DFT results

Within MACE-MPA-0+D3(BJ) (machine-learned potential), a sheet of Hf4S7Se in Cm (1 layer) is found to have a cleavage energy E_cl of 0.4 J m-2.

Within PET-OMat-S (machine-learned potential), Pd₂SnSe₃ in P3̄m1, No. 164 (remark: without LO-TO splitting) is found to have an ω_max(Γ) of 226 cm⁻¹.